{"compound": "3C-gallium monophosphide", "system": "point defect Au_Ga, charge -2, atom: P with 3 Ga at 2.31 Å and 1 Au at 2.39 Å, 2.4 Å from the defect", "method": "HSE06 ΔSCF on r2SCAN geometries", "remark": "such values missed their lab check, which had only other elements; one k-point can split like atoms by about 0.3 eV", "ΔEB(P 2p) relative to the perfect crystal [eV]": -0.99}
{"compound": "zinc blende indium monophosphide", "space_group": "F-43m, no. 216", "system": "nearest-neighbor Mg_In–Si_In pair, charge 0, atom: P with 1 Si at 2.27 Å, 1 Mg at 2.58 Å and 2 In at 2.60 Å, 2.3 Å from the defect", "method": "r2SCAN ΔSCF", "remark": "such values missed their lab check, which had only other elements; one k-point can split like atoms by about 0.3 eV", "ΔEB(P 2p) relative to the perfect crystal [eV]": 0.16, "initial-state term of ΔEB(P 2p) (defective minus perfect crystal) [eV]": 0.02, "ΔEB(P 2p) due to final-state effects (vs. the pristine host) [eV]": 0.14}